* YPS in Pnma, no. 62, at 600 kelvin: DFT-r2SCAN lattice thermal conductivity 3.2 W/(m K), isotopically pure lattice thermal conductivity 3.2 W/(m K), lattice thermal conductivity in 100 nm grains 2.7 W/(m K), lattice thermal diffusivity 1.6 mm²/s, isochoric heat capacity 2.01 MJ/(m³ K), heat capacity weighted anharmonic linewidth percent of frequency 2.1
* BaMnP₂S₈ in P-3, no. 147, at 300 kelvin: DFT-r2SCAN lattice thermal conductivity (a) 1.5 W/(m K), lattice thermal conductivity (b) 1.5 W/(m K), lattice thermal conductivity (c) 0.88 W/(m K)
* CdO in I4/mcm, no. 140, at 300 kelvin: DFT-r2SCAN lattice thermal conductivity 8.1 W/(m K), isotopically pure lattice thermal conductivity 8.2 W/(m K), lattice thermal conductivity in 100 nm grains 4.4 W/(m K), lattice thermal diffusivity 3.8 mm²/s, isochoric heat capacity 2.11 MJ/(m³ K), heat capacity weighted anharmonic linewidth percent of frequency 4.3
* BaCdAs₂O₇ in P-1, no. 2, at 300 kelvin: DFT-r2SCAN lattice thermal conductivity 1.2 W/(m K), isotopically pure lattice thermal conductivity 1.2 W/(m K), lattice thermal conductivity in 100 nm grains 1.0 W/(m K), lattice thermal diffusivity 0.56 mm²/s, isochoric heat capacity 2.14 MJ/(m³ K), heat capacity weighted anharmonic linewidth percent of frequency 3.9
* CrP2Se6 in R3, at 300 K: r2SCAN+rVV10 (remark: metallic, and in good metals electrons carry most of the heat; the lattice part leaves out scattering by electrons, so may be too high) lattice thermal conductivity (a) 4.5 W/(m K), lattice thermal conductivity (b) 4.5 W/(m K), lattice thermal conductivity (c) 0.92 W/(m K)
* CrF₃ in R-3c, no. 167, at 300 kelvin: r2SCAN+U lattice thermal conductivity 19 W/(m K), isotopically pure lattice thermal conductivity 19 W/(m K), lattice thermal conductivity in 100 nm grains 13 W/(m K), lattice thermal diffusivity 6.8 mm²/s, isochoric heat capacity 2.83 MJ/(m³ K), heat capacity weighted anharmonic linewidth percent of frequency 1.1
* K2NiF4-type SrLaCoO₄ in I4mm, no. 107, at 300 kelvin: r2SCAN+U lattice thermal conductivity (a) 7.8 W/(m K), lattice thermal conductivity (b) 7.8 W/(m K), lattice thermal conductivity (c) 6.4 W/(m K)
* BaIn2O4 in P21/m, at 300 K: DFT-r2SCAN lattice thermal conductivity (a) 7.4 W/(m K), lattice thermal conductivity (b) 6.3 W/(m K), lattice thermal conductivity (c) 4.2 W/(m K)
* WCl₃ in P1, no. 1, at 300 kelvin: r2SCAN+U+rVV10 lattice thermal conductivity (a) 1.0 W/(m K), lattice thermal conductivity (b) 0.88 W/(m K), lattice thermal conductivity (c) 0.90 W/(m K)
* InSbO4 in P21/c, at 300 K: DFT-r2SCAN lattice thermal conductivity 21 W/(m K), isotopically pure lattice thermal conductivity 22 W/(m K), lattice thermal conductivity in 100 nm grains 12 W/(m K), lattice thermal diffusivity 8.5 mm²/s, isochoric heat capacity 2.53 MJ/(m³ K), heat capacity weighted anharmonic linewidth percent of frequency 0.93
* CsIO₃ in Pmn2₁, no. 31, at 300 kelvin: DFT-r2SCAN lattice thermal conductivity (a) 0.96 W/(m K), lattice thermal conductivity (b) 0.93 W/(m K), lattice thermal conductivity (c) 0.81 W/(m K)
* BaSnOTe in Pnma, no. 62, at 300 kelvin: r2SCAN+rVV10 lattice thermal conductivity 1.0 W/(m K), isotopically pure lattice thermal conductivity 1.0 W/(m K), lattice thermal conductivity in 100 nm grains 0.86 W/(m K), lattice thermal diffusivity 0.74 mm²/s, isochoric heat capacity 1.38 MJ/(m³ K), heat capacity weighted anharmonic linewidth percent of frequency 2.7
* Sr₇Mn₄O₁₅ in P2₁/c, no. 14, at 300 kelvin: r2SCAN+U lattice thermal conductivity 1.7 W/(m K), isotopically pure lattice thermal conductivity 1.7 W/(m K), lattice thermal conductivity in 100 nm grains 1.5 W/(m K), lattice thermal diffusivity 0.67 mm²/s, isochoric heat capacity 2.52 MJ/(m³ K), heat capacity weighted anharmonic linewidth percent of frequency 2.7
* BaMg₅Bi₄ in P-3m1, no. 164, at 300 kelvin: r2SCAN+rVV10 lattice thermal conductivity 1.2 W/(m K), isotopically pure lattice thermal conductivity 1.2 W/(m K), lattice thermal conductivity in 100 nm grains 0.92 W/(m K), lattice thermal diffusivity 0.91 mm²/s, isochoric heat capacity 1.30 MJ/(m³ K), heat capacity weighted anharmonic linewidth percent of frequency 5.3
* Ca3P2 in C2/m, at 600 K: r2SCAN+rVV10 lattice thermal conductivity 1.5 W/(m K), isotopically pure lattice thermal conductivity 1.5 W/(m K), lattice thermal conductivity in 100 nm grains 1.3 W/(m K), lattice thermal diffusivity 0.98 mm²/s, isochoric heat capacity 1.51 MJ/(m³ K), heat capacity weighted anharmonic linewidth percent of frequency 6.3
* Tb2Te4O11 in C2/c, at 300 K: DFT-r2SCAN lattice thermal conductivity (a) 3.1 W/(m K), lattice thermal conductivity (b) 2.5 W/(m K), lattice thermal conductivity (c) 2.3 W/(m K)
* EuBi₂O₄I in P4/mmm, no. 123, at 600 kelvin: DFT-r2SCAN lattice thermal conductivity (a) 4.1 W/(m K), lattice thermal conductivity (b) 4.1 W/(m K), lattice thermal conductivity (c) 0.75 W/(m K)
* La₆Cu₆O₁₇ in P312, no. 149, at 300 kelvin: DFT-r2SCAN (remark: metallic, and in good metals electrons carry most of the heat; the lattice part leaves out scattering by electrons, so may be too high) lattice thermal conductivity 1.7 W/(m K), isotopically pure lattice thermal conductivity 1.7 W/(m K), lattice thermal conductivity in 100 nm grains 1.3 W/(m K), lattice thermal diffusivity 0.69 mm²/s, isochoric heat capacity 2.43 MJ/(m³ K), heat capacity weighted anharmonic linewidth percent of frequency 4.5
* Ba₂MnZrO₆ in Fm-3m, no. 225, at 600 kelvin: r2SCAN+U lattice thermal conductivity 5.2 W/(m K), isotopically pure lattice thermal conductivity 5.2 W/(m K), lattice thermal conductivity in 100 nm grains 3.8 W/(m K), lattice thermal diffusivity 1.8 mm²/s, isochoric heat capacity 2.96 MJ/(m³ K), heat capacity weighted anharmonic linewidth percent of frequency 3.6
* AlVW₂O₈ in P2/c, no. 13, at 600 kelvin: r2SCAN+U lattice thermal conductivity 5.2 W/(m K), isotopically pure lattice thermal conductivity 5.2 W/(m K), lattice thermal conductivity in 100 nm grains 3.9 W/(m K), lattice thermal diffusivity 1.4 mm²/s, isochoric heat capacity 3.63 MJ/(m³ K), heat capacity weighted anharmonic linewidth percent of frequency 2.8
* MgVSi₂O₆ in C2/c, no. 15, at 300 kelvin: r2SCAN+U lattice thermal conductivity (a) 8.1 W/(m K), lattice thermal conductivity (b) 7.5 W/(m K), lattice thermal conductivity (c) 12 W/(m K)
* half-Heusler TiRhSb in F-43m, at 600 K: DFT-r2SCAN lattice thermal conductivity 10 W/(m K), isotopically pure lattice thermal conductivity 10 W/(m K), lattice thermal conductivity in 100 nm grains 6.2 W/(m K), lattice thermal diffusivity 4.7 mm²/s, isochoric heat capacity 2.15 MJ/(m³ K), heat capacity weighted anharmonic linewidth percent of frequency 0.79
* CaLaFeTiO₆ in Pc, no. 7, at 600 kelvin: r2SCAN+U lattice thermal conductivity 2.2 W/(m K), isotopically pure lattice thermal conductivity 2.2 W/(m K), lattice thermal conductivity in 100 nm grains 2.0 W/(m K), lattice thermal diffusivity 0.68 mm²/s, isochoric heat capacity 3.31 MJ/(m³ K), heat capacity weighted anharmonic linewidth percent of frequency 7.0
* EuSnTeO₆ in P312, no. 149, at 300 kelvin: DFT-r2SCAN lattice thermal conductivity (a) 6.4 W/(m K), lattice thermal conductivity (b) 6.4 W/(m K), lattice thermal conductivity (c) 3.9 W/(m K)